DFT results

[DFT-r2SCAN] ordered In0.5Al0.5Bi (space group Amm2) (remark: doubtful: it includes the strain energy of another functional's geometry): formation energy = -0.03 eV per atom
[MS2] Zr3Pt2NiGe3 (space group P3m1) (remark: doubtful: it includes the strain energy of another functional's geometry): formation energy = -0.96 eV per atom
[DFT-r2SCAN] NiZnCl6 (space group R-3): formation energy = -0.72 eV per atom
[DFT-r2SCAN] V2Ta3Nb2C7 (space group R3m): formation energy = -0.65 eV per atom
[DFT-PBEsol] Ti2WRuN4 (space group P-6m2): formation energy = -0.84 eV per atom
[DFT-r2SCAN] Sc4PtNi2Ge (space group R-3m): formation energy = -0.78 eV per atom
[PET-MAD-S 1.6 (machine-learned potential)] In3GaAl2Sb6 (space group Cm), ordered, space group Cm, 50% unlike pairs: formation energy = -0.23 eV per atom
[DFT-r2SCAN] Ru5Ni2Ge4 (space group P3m1): formation energy = -0.07 eV per atom
[OFR2] Ga3PAsSb (space group P3m1) (remark: doubtful: it includes the strain energy of another functional's geometry): formation energy = -0.29 eV per atom
[AM05] LiTaO2 (space group P3m1), P3m1 order with 25% unlike pairs (remark: doubtful: it includes the strain energy of another functional's geometry): formation energy = -1.89 eV per atom
[SevenNet-l3i5+D3(BJ) (machine-learned potential)] Cd5Mg2Se2Te5 (space group R3m): formation energy = -0.55 eV per atom
[SevenNet-l3i5 (machine-learned potential)] Mg2AlNbO6 (space group Fm-3m): formation energy = -2.33 eV per atom
[SevenNet-0 (machine-learned potential)] Cs2NaNbOH5 (space group I4mm): formation energy = -0.49 eV per atom
[vdW-DF-C09] Hg2Zn2Se3Te (space group C2) (remark: doubtful: it includes the strain energy of another functional's geometry): formation energy = -0.34 eV per atom
[DFT-PBEsol] ordered TaNi6Al0.5Ga0.5 (space group I4/mmm): formation energy = -0.42 eV per atom
[DFT-HSE06] Y3Lu3Zn2N2 (space group R-3m): formation energy = -0.89 eV per atom